The (110) surface of IrRhZnSn (space group F-43m) (8.8 Å film) was studied in TM (remark: doubtful: it includes the strain energy of another functional's geometry), where its surface energy σ equals 1.7 J m⁻². Within PBEsol, the (100) facet of W3Al8 (space group C2/m) (4.5 Å film) is found to have a surface energy σ of 2.2 J m⁻².